Within HSE, ZrNbCGe in P-3m1 is found to have a density of states within about 0.2 eV of the Fermi level of 0.282 states/eV per atom. Within HSE, ScPt2Al in No. 194 is found to have a density of states within about 0.2 eV of the Fermi level of 0.495 states/eV per atom.